Crystal & Symmetry & Case & Method & Remark & Result \\
\hline
diniobium nitride (Nb$_2$N) & P$\bar{3}$1m, trigonal & Be atom occupying a N lattice site, most favorable crystallographically distinct site & PBEsol on r2SCAN geometries & not checked against measurements & solution energy of Be relative to bulk Be and N$_2$ 4.29 eV \\
rhodium aluminide (RhAl) & Pm$\bar{3}$m, cubic & Sc atom occupying an Al lattice site, chemical potentials bounded by the elemental phases or spontaneous vacancy formation, competing compounds not considered & r2SCAN & not checked against measurements & Sc impurity formation energy in the Rh-rich limit, referenced to bulk Sc -2.03 eV; Sc impurity formation energy in the Al-rich limit, referenced to bulk Sc -0.24 eV \\
Hf$_2$Si$_2$O$_5$N$_2$ glass & - & one Ar atom, guest in the most stable position of one cell, its centre 2.55 Å from the nearest atom of the empty glass, nearest guest–host pair Ar–O at 2.77 Å & r2SCAN+rVV10 & not checked against measurements; a learned potential made the glass & E(host + dissolved gas) − E(host) − E(free gas) 0.84 eV; ΔZPE of dissolution 0.03 eV \\
OsAl & Pm$\bar{3}$m, cubic & Rh atom occupying an Al lattice site, chemical potentials bounded by the elemental phases or spontaneous vacancy formation, competing compounds not considered & PBEsol on r2SCAN geometries & not checked against measurements & Rh impurity formation energy in the Os-rich limit, referenced to bulk Rh 1.20 eV; Rh impurity formation energy in the Al-rich limit, referenced to bulk Rh 1.91 eV \\
platinum dialuminide (PtAl$_2$) & Fm$\bar{3}$m, cubic & Nb atom occupying an Al lattice site, chemical potentials bounded by the elemental phases or spontaneous vacancy formation, competing compounds not considered & r2SCAN & not checked against measurements & Nb impurity formation energy in the Pt-rich limit, referenced to bulk Nb 0.01 eV; Nb impurity formation energy in the Al-rich limit, referenced to bulk Nb 1.46 eV \\
MoP & P-6m2 & interstitial Ta & r2SCAN & not checked against measurements; it pushes an atom of Mo off its site & heat of solution of Ta from bulk tantalum 6.94 eV \\
Si-rich a-SiN:H with 13 at.% H (Si$_{52}$N$_{56}$H$_{16}$ model) & - & one HF molecule, guest in the most stable position of one cell, its centre 2.06 Å from the nearest atom of the empty glass, nearest guest–host pair H–N at 1.54 Å & r2SCAN on r2SCAN+rVV10 geometries & not checked against measurements; the glass is a bond-switching model; for the intact gas, which may also react with the glass & E(host + dissolved gas) − E(host) − E(free gas) -0.19 eV \\
an extra Ga atom in densified amorphous SiO2 & - & charge +3, Fermi level at mid-gap, mean over cells' lowest sites & HSE06 on r2SCAN geometries & not checked against measurements; the glass is a bond-switching model & E$_{sol}$ (ref. free Ga atom) 2.23 eV \\
tantalum mononitride (TaN) & P$\bar{6}$m2, hexagonal & Rh interstitial defect & optB86b-vdW on r2SCAN geometries & not checked against measurements & heat of solution of Rh from bulk rhodium 10.84 eV \\
SnO$_2$ glass & - & one triplet O2 molecule, most stable site in a single supercell, center 2.16 Å from the nearest unperturbed host atom, shortest guest–host distance d(O–O) = 2.27 Å & r2SCAN on r2SCAN+rVV10 geometries & not checked against measurements; a learned potential made the glass; the search can miss sites where the gas takes an electron or reacts & E(host + dissolved gas) − E(host) − E(free gas) 2.03 eV \\
tantalum hemicarbide (Ta$_2$C) & P$\bar{3}$m1, trigonal & Re interstitial defect & r2SCAN & not checked against measurements & heat of solution of Re from bulk rhenium 7.49 eV \\
niobium monocarbide (NbC) & Fm$\bar{3}$m, cubic & Pt atom occupying a C lattice site & optB86b-vdW on r2SCAN geometries & not checked against measurements & solution energy of Pt relative to bulk Pt and diamond 3.31 eV \\